Calculated properties

- Ni4TiGeO8 (space group F-43m): r²SCAN+U and HSE06 (remark: signs depend on the cell's orientation) piezoelectric strain coefficient (d14) 0.3 pC/N